Computed values

Within r²SCAN, Na2RuO2Cl4 in I4/mmm (remark: doubtful: two programs disagree under PBEsol) is found to have a lowest optical-branch frequency at the BZ center (negative for an imaginary mode) of -112.7 cm⁻¹.

Within HSE12s, Hf₂AgNi in Amm2 is found to have an electronic DOS in a window of about ±0.2 eV centered on the Fermi energy of 0.831 states/eV per atom and an average v_F of 2.749 10⁵ m/s.

ScAlN₂ in R3̄m (+3% biaxial strain in the (0001) plane, other dimensions held) was studied in PBEsol, where its strain-induced change in total energy equals 30.03 meV/atom and its mean in-plane stress σ_∥ (positive = tensile) equals 15.73 GPa.

Within r²SCAN, Sc₆O in P3̄1m (-4.5% uniaxial strain along [0001]) is found to have an electronic DOS in a window of about ±0.2 eV centered on the Fermi energy of 1.331 states/eV per atom, a strain-induced change in total energy of 15.91 meV/atom and a σ (uniaxial, tension positive) of -5.485 GPa.

AgCu₈ in I4/mmm (+1.6% biaxial strain in the (001) plane) was studied in PBEsol, where its mean in-plane stress σ_∥ (positive = tensile) equals 1.584 GPa.

Nb₄Ta₄SiGe₃ in Amm2 was studied in PBEsol (remark: without LO-TO splitting), where its ω_max(Γ) equals 378 cm⁻¹.

Within r²SCAN, MnFe₂Al₃ in Cmmm is found to have a ΔH_f of -0.29 eV atom⁻¹.

LaMg₂Ag₄ in I4/mmm was studied in r²SCAN, where its D_calc equals 7.047 g/cm³, its average nearest-neighbor distance ⟨d_NN⟩ equals 2.841 Å, its lattice constant a equals 7.178 Å, its cell length c equals 5.661 Å and its avg. NN distance at the La site (20 neighbors) equals 3.544 Å.

Within N12, TaNbBi₂ in Pmm2 (+2% biaxial strain in the (010) plane) (remark: doubtful) is found to have a strain-induced change in total energy of 6.594 meV/atom.

CaAgInSi₂ in I4̄m2 was studied in r²SCAN (remark: doubtful), where its electronic DOS in a window of about ±0.2 eV centered on the Fermi energy equals 0.336 states/eV per atom.

YTaAs in I4/mmm was studied in r²SCAN, where its ΔH_f equals -0.94 eV atom⁻¹.

Ti₆ZnTe₂ in P6̄2m was studied in HSE06, where its volume per atom equals 17.7 Å³ per atom.

HgMg₃SeTe₃ in P3m1 was studied in PET-MAD-S 1.6 (machine-learned potential), where its ΔH_f equals -0.94 eV atom⁻¹.

Within PBEsol, RuCu₃Ni₂ in P3m1 is found to have a volume per atom of 11.5 Å³ per atom.

Within PBEsol+U, VPbO₂ in R3̄m is found to have a calculated band gap of 0.00 eV.

Within r²SCAN, KS₈ in I4/mmm (remark: without LO-TO splitting) is found to have an ω_max(Γ) of 702 cm⁻¹.